Computed values

formula & system & functional & remark & result \\
\hline
reaction Mo(Cp)* → Mo(cyclo[CCHCHCHCH])* + H* on Mo(111) & - & harmonic transition-state theory on RPBE//rev-vdW-DF2 & - & log10(k1/s⁻¹), forward step, T = 200 °C 0.1; log10(k1/s⁻¹), forward step, T = 300 °C 2.3; log10(k1/s⁻¹), forward step, T = 400 °C 3.9; log10(k_rev/s⁻¹) at 300 °C, per site at unit coverages 7.0 \\
dissociation of adsorbed Ta(CH3O)3(NH2) to adsorbed Ta(CH3O)3 and NH2 on N-terminated ε-TaN(10-11) & - & harmonic transition-state theory on rev-vdW-DF2 & this method missed its lab check on barriers & log10(k1/s⁻¹), forward step, T = 200 °C 6.1; log10(k1/s⁻¹), forward step, T = 300 °C 7.6; log10(k1/s⁻¹), forward step, T = 400 °C 8.7; log10(k_rev/s⁻¹) at 300 °C, per site at unit coverages 4.4 \\
reaction Ru(C2H5)Cp(CO)* → Ru(C2H5)(CO)* + (Cp)* on Ru(0001) & - & harmonic transition-state theory on RPBE//rev-vdW-DF2 & DFT didn't follow the whole path & log10(k1/s⁻¹), forward step, T = 200 °C 6.7; log10(k1/s⁻¹), forward step, T = 300 °C 7.9; log10(k1/s⁻¹), forward step, T = 400 °C 8.8; log10(k_rev/s⁻¹) at 300 °C, per site at unit coverages 0.8 \\
Ti(NH2)F2(ads) → Ti(NH2)F(ads) + F(ads) on TiN(100) with mixed N/Ti termination & - & harmonic transition-state theory on rev-vdW-DF2 & this method missed its lab check on barriers & log10(k1/s⁻¹), forward step, T = 200 °C -2.0; log10(k1/s⁻¹), forward step, T = 300 °C 0.6; log10(k1/s⁻¹), forward step, T = 400 °C 2.4; log10(k_rev/s⁻¹) at 300 °C, per site at unit coverages 5.9 \\
elementary step CH3NC(CH3)NCH2* + * → CH3NC(CH3)NCH* + H* on Rh(111) & - & harmonic transition-state theory on rev-vdW-DF2 & this method missed its lab check on barriers & log10(k1/s⁻¹), forward step, T = 200 °C 7.5; log10(k1/s⁻¹), forward step, T = 300 °C 8.5; log10(k1/s⁻¹), forward step, T = 400 °C 9.2; log10(k_rev/s⁻¹) at 300 °C, per site at unit coverages 7.2; log10 of the reaction probability per incident gas molecule at 300 °C 0.0 \\
the reaction SiBrCl* → SiBr* + Cl* on Si-terminated tetragonal WSi2(112) & - & harmonic transition-state theory on optB88-vdW//rev-vdW-DF2 & the same calculation in rev-vdW-DF2 missed its lab check on barriers & log10(k1/s⁻¹), forward step, T = 200 °C 9.1; log10(k1/s⁻¹), forward step, T = 300 °C 9.7; log10(k1/s⁻¹), forward step, T = 400 °C 10.1; log10(k_rev/s⁻¹) at 300 °C, per site at unit coverages 7.3 \\
TiI4(ads) → TiI3(ads) + I(ads) on TiSi2(111) (C54 phase, Si termination, Ti precoverage 17.6 nm⁻²) & slab cell with a surface area of 1.36 nm² & harmonic transition-state theory on rev-vdW-DF2 & this method missed its lab check on clean surfaces' barriers; an adsorbed state may be short-lived; it may split as it lands; may be too fast, as any rise to the separated fragments isn't counted & log10(k1/s⁻¹), forward step, T = 200 °C 11.0; log10(k1/s⁻¹), forward step, T = 300 °C 11.3; log10(k1/s⁻¹), forward step, T = 400 °C 11.5 \\
the reaction CH* + O* → OH* + C* on Ir(111) & - & harmonic transition-state theory on rev-vdW-DF2 & this method missed its lab check on barriers & log10 of the forward rate constant in s⁻¹ at 200 °C, per site at unit coverages -6.2; log10 of the forward rate constant in s⁻¹ at 300 °C, per site at unit coverages -2.8; log10 of the forward rate constant in s⁻¹ at 400 °C, per site at unit coverages -0.4; log10(k_rev/s⁻¹) at 300 °C, per site at unit coverages 3.5 \\
elementary step Mo(NH2)F2* + H* → Mo(NH2)F* + HF* on β-Mo2N(001) with mixed Mo/N termination & - & harmonic transition-state theory on RPBE//rev-vdW-DF2 & - & log10 of the forward rate constant in s⁻¹ at 200 °C, per site at unit coverages -4.3; log10 of the forward rate constant in s⁻¹ at 300 °C, per site at unit coverages -1.2; log10 of the forward rate constant in s⁻¹ at 400 °C, per site at unit coverages 1.0; log10(k_rev/s⁻¹) at 300 °C, per site at unit coverages 10.9 \\
reaction N2* → 2 N* on Al-terminated γ-TiAl(110) & - & harmonic transition-state theory on optB88-vdW//rev-vdW-DF2 & the same calculation in rev-vdW-DF2 missed its lab check on barriers & log10(k1/s⁻¹), forward step, T = 200 °C 10.5; log10(k1/s⁻¹), forward step, T = 300 °C 10.9; log10(k1/s⁻¹), forward step, T = 400 °C 11.3; log10(k_rev/s⁻¹) at 300 °C, per site at unit coverages -15.9; log10 of the reaction probability per incident gas molecule at 300 °C 0.0 \\
reaction Cu(hfac)2* → Cu(hfac)* + hfac* on Al-terminated θ-CuAl2(001) precovered with 3.8 C2H5 per nm² & 1.83 nm² cell, hfac: hexafluoroacetylacetonate & harmonic transition-state theory on RPBE//rev-vdW-DF2 & the surface itself rearranges; may be too fast, as any rise to the separated fragments isn't counted; further bonds break past the saddle; the reactant is unbound in this method, so this means little & log10(k1/s⁻¹), forward step, T = 200 °C 8.8; log10(k1/s⁻¹), forward step, T = 300 °C 9.3; log10(k1/s⁻¹), forward step, T = 400 °C 9.6 \\
the reaction Al(C2H5)3I* → Al(C2H5)2I* + C2H5* on Al-terminated Al3Ti(110) & - & harmonic transition-state theory on RPBE//rev-vdW-DF2 & the saddle is mainly another motion than the bond's breaking & log10(k1/s⁻¹), forward step, T = 200 °C 9.4; log10(k1/s⁻¹), forward step, T = 300 °C 10.0; log10(k1/s⁻¹), forward step, T = 400 °C 10.5; log10(k_rev/s⁻¹) at 300 °C, per site at unit coverages 7.1 \\